DFT results

At the r2SCAN+D3(BJ)-ATM level, CaMg2ZnBi2N6 (P1) shows an energy of mixing from CaMg3Bi2N6 and CaZn3Bi2N6 in the P1 structure of 4.554 meV/atom.